Simulation summary

Formula & Case & Theory & Remark & Anisotropic component (A∥ − A$_{iso}$)/2 of the ⁹¹Zr hyperfine tensor [MHz] \\
\hline
monoclinic ZrO$_2$ & N$_{\mathrm{O}}$ defect, charge 0, spin 1/2, on the O site with 3 Zr at a mean 2.09 Å, about C1 symmetry, nucleus: Zr with 6 O at 2.07 to 2.28 Å and 1 N at 2.12 Å, 2.12 Å from the atom with the most spin & DD-PBE0 on HSE06 geometries & this charge is never the stable one; the isotropic part lacks core polarization & -1.82 \\